We ran r²SCAN on cubic boron nitride (F-43m, #216) (under uniaxial strain of +1.2% in the [001] direction) and found that its mass density is 3.467 g/cm^3, its mean nearest-neighbour (NN) spacing is 1.569 angstrom, its smallest first-neighbour distance of boron is 1.569 angstrom, its maximum distance from B to its first-shell neighbors is 1.569 angstrom and its average lateral strain is -0.203 %. Experiment gives unstrained BN (cubic, F-43m) a density of 3.51 g/cm³.